## Tl$_{2}$LaAcTe$_{3}$Se (Pm)
HSE06 results
crystallographic density D$_{x}$: 6.703 g cm⁻³
mean NN distance: 3.225 Å
unit cell dimension a: 8.096 Å
cell parameter along the b axis: 4.668 Å
c: 8.520 Å
β (conventional cell): 108.0 °

## InZn$_{2}$Rh$_{8}$Sc$_{4}$Ge (C2/m)
r2SCAN results
crystallographic density D$_{x}$: 9.047 g cm⁻³
mean NN distance: 2.655 Å
unit cell dimension a: 14.62 Å
cell parameter along the b axis: 4.405 Å
c: 7.643 Å
β (conventional cell): 99.88 °